PET-OMat-S+D3(BJ) (machine-learned potential) predicts that CaMg2NP (P4/mmm) has a formation energy of -0.93 eV/atom.